{"compound": "non-crystalline In-Ga oxide of metal composition In:Ga = 1:1", "system": "In atom (neighbours O at 2.12, 2.12, 2.14 and 2.27 Å; H at 1.78 and 2.34 Å; nearest metal Ga at 3.07 Å; 1.78 Å from the defect) at an O vacancy holding two H (charge 0; as two H on metals; the missing O was bonded to 2 In and 1 Ga; nearest metals Ga at 1.9 Å, In at 2.1 Å, In at 2.2 Å, Ga at 3.6 Å and In at 3.7 Å)", "method": "HSE06 on r2SCAN geometries", "remark": "such values missed their lab check, which had only other elements; a learned potential made the glass", "quadrupole coupling C_Q of ¹¹⁵In [MHz]": -354, "field-gradient asymmetry η": 0.62}